First-principles data

We ran r2SCAN+U on the (111) wolframite-type nickel(II) molybdate surface (P2/c) and found that its specific surface energy is 0.75 J m-2.

We ran r2SCAN+rVV10 on the (010) monoclinic SrSi7N10 surface (Pc) and found that its specific surface energy is 2.36 J m-2.

When the (211) tetragonal Ga2SiTe surface (I-42d) is calculated with r2SCAN+rVV10, the specific surface energy is 0.84 J m-2.

When the (201) surface of Fe2NiB (Pnma) is calculated with r²SCAN (remark: perhaps lowered by a distortion), the specific surface energy is 2.48 J m-2.

When the (001) orthorhombic K2CaBr4 surface (Pbam) is calculated with r²SCAN, the specific surface energy is 0.25 J m-2.

We ran r²SCAN on the (301) tetragonal Zr4TaAl3 surface (I4/mcm) and found that its specific surface energy is 2.01 J m-2.

We ran r²SCAN on the (111) monoclinic CaHoV2O6 surface (Pc) and found that its specific surface energy is 1.36 J m-2.

We ran r²SCAN on the (310) tetragonal Ta3Ge surface (I-4) and found that its specific surface energy is 2.48 J m-2.

We ran r²SCAN on the (001) surface of Mn4Co3 (I4/mmm) and found that its specific surface energy is 1.85 J m-2.

We ran r2SCAN+rVV10 on the (031) orthorhombic Pb4Ti2Sb2O13 surface (Imm2) (remark: perhaps lowered by a distortion) and found that its specific surface energy is 1.16 J m-2.

We ran r²SCAN on the (100) surface of Zr4Ir (I4/m) and found that its specific surface energy is 1.68 J m-2.

We ran r²SCAN on the (105) tetragonal Ca2Ni6P5 surface (I4/mmm) (spin polarisation off) and found that its specific surface energy is 1.09 J m-2.

When the (100) tetragonal BeSiP2 surface (I-42d) is calculated with r²SCAN, the specific surface energy is 1.36 J m-2.

When the (001) surface of AlTiN2 (P4/mmm) is calculated with r²SCAN, the specific surface energy is 1.45 J m-2.

We ran r²SCAN on the (112) tetragonal strontium selenate surface (I41/a) and found that its specific surface energy is 0.59 J m-2.

When the (10-1) triclinic PdSe2I6 surface (P-1) is calculated with r2SCAN+rVV10, the specific surface energy is 0.16 J m-2.